Si(100)-(2×1) with the dangling bond of every dimer atom saturated by one H, C atom (in C5H7CuO2; bonded to O and 2 C; one of 2 alike) of the adsorbed product of the step Si-H* + Cu(acac)2 → Si-Cu(acac)* + Hacac, coverage 0.85 per nm²; r2SCAN on r2SCAN+rVV10 geometries (remark: the product may have lower forms); Q_Bader of C (ground state) 0.77 e
amorphous In-Ga-Zn oxide (In:Ga:Zn = 3:1:1), Zn atom (neighbours O at 1.90, 1.91 and 1.94 Å; nearest metal In at 2.97 Å; 3.68 Å from the defect) at interstitial H (charge +1; as a hydroxyl; nearest metals Ga at 2.4 Å, In at 2.6 Å, In at 2.7 Å, Zn at 2.8 Å and In at 3.0 Å); LAK ΔSCF on r2SCAN geometries (remark: not checked against measurements; a learned potential made the glass; without the cell's charged background, about 0.2 eV higher per unit of positive charge); Zn 2p XPS binding energy shift vs. the mean over Zn atoms in the defect-free film 0.45 eV
gaseous Ru(allyl)2(cod), name: bis(allyl)(1,5-cyclooctadiene)ruthenium; G0W0@ωB97X-D3(BJ)//ωB97X-D3(BJ) (remark: not checked against measurements); binding energy of occupied level 25 counted down from the HOMO, degenerate levels counted once 18.3 eV; binding energy of occupied level 26 counted down from the HOMO, degenerate levels counted once 18.4 eV; binding energy of occupied level 27 counted down from the HOMO, degenerate levels counted once 19.3 eV; binding energy of occupied level 28 counted down from the HOMO, degenerate levels counted once 21.3 eV; binding energy of occupied level 29 counted down from the HOMO, degenerate levels counted once 21.8 eV; binding energy of occupied level 30 counted down from the HOMO, degenerate levels counted once 24.0 eV
Au(111) slab, initially bare, with F surface coverage of 20.6 atoms per square nanometre, 0.87 nm² cell; RPBE//r2SCAN+rVV10 (remark: a rebuilt layer, which a real surface needn't reach; r2SCAN+rVV10 missed its lab check on level shifts); E_vac − EF 7.26 eV; change in work function from the unmodified surface 2.27 eV
amorphous In-Zn-O with In:Zn = 1:1, Zn atom (bonded to 4 O; 3.58 Å from the defect) at an O vacancy (charge +2; the missing O was bonded to 2 In and 2 Zn; nearest metals In at 2.1 Å, In at 2.2 Å, Zn at 2.4 Å, Zn at 2.7 Å and Zn at 3.3 Å); HSE06 on r2SCAN geometries (remark: such values missed their lab check; a learned potential made the glass); QCC C_Q for Zn-67 24.7 MHz
Cl-terminated Ge(001)-(2×1), reaction PH3(g) + Cl* → PH2* + HCl(g) (exchange with a surface group; the two bonds swap partners) at a surface Ge atom, 2.56 nm² cell; r2SCAN+rVV10; P-Ge bond length of the newly formed bond in the product 2.32 Å
SnO₂ (P42/mnm) at a substitutional As doping level of 5.7×10²⁰/cm³ (2.08% of Sn positions), periodic array of neutral dopants, at the undoped r2SCAN lattice, no spin-orbit coupling; r2SCAN (remark: the same calculation in HSE06 missed its lab check); optical bandgap increase with EF raised rigidly in the undoped host bands to give the same electron count 1.027 eV; m*_opt (undoped host, rigid bands, same electron concentration) 0.344 m_e; unscreened ħω_p (undoped host, rigid bands, same electron concentration) 1.52 eV
monoclinic HfO₂ in P2₁/c, monoclinic, tungsten at an interstitial site (Wᵢ), charge +4, atom: Hf with 7 O at 2.01 to 2.34 Å and 1 W at 2.51 Å, 2.5 Å from the defect; HSE06 ΔSCF on r2SCAN geometries (remark: such values missed their lab check, which had only other elements; the ground state's spin is unsure; the frozen core may make Hf's shifts 10 to 20% too large); ΔEB(Hf 4f) relative to the perfect crystal -0.12 eV